amorphous HfO2 on amorphous InGaZnO4, O atom (bonded to 1 Ga at 1.85 Å and 2 In at 2.12 to 2.20 Å; 4.6 Å from the defect's centre; 4.6 Å into the amorphous InGaZnO4 from the interface) at an O vacancy (charge 0; 0.9 Å into the amorphous InGaZnO4 from the interface) in a stack | PBEsol ΔSCF on HSE06 geometries (remark: atoms' shifts narrowly missed their lab check; one small model of the interface) | O 1s binding energy shift relative to the average inside the defect-free amorphous InGaZnO4 -0.09 eV | initial-state contribution to the O 1s core-level shift relative to the mean line position inside defect-free amorphous InGaZnO4 0.01 eV | core-hole screening part of the oxygen 1s XPS peak shift from the mean position inside the defect-free amorphous InGaZnO4 layer -0.10 eV
4H-SiC, Cl_{C}-N_{i} associate, 4H polytype, charge -1, spin 1/2, on the hexagonal site of C, about Cs symmetry, nucleus: Si with 3 C at 1.90 Å, 1 Cl at 1.94 Å and 3 Si at 2.51 Å, with the most spin | HSE06 hybrid DFT (remark: the isotropic part lacks core polarization) | eigenvalue of A(²⁹Si) closest to zero -348 MHz | median-magnitude eigenvalue of A(²⁹Si) -348 MHz | ²⁹Si A-tensor eigenvalue of greatest magnitude -437 MHz